DFT results

L12 Pt3Zn (space group #221), Au_Pt, site fraction 1/24 | LAK | density of states within about 0.4 eV of the Fermi energy: 0.764 states/eV per atom
trigonal In9Ga3Se9TeS2 (space group #157) | DFT (LDA) (remark: doubtful: the gap is so narrow that the bands may be inverted) | hole conductivity effective mass (directional harmonic mean): 0.086 m_0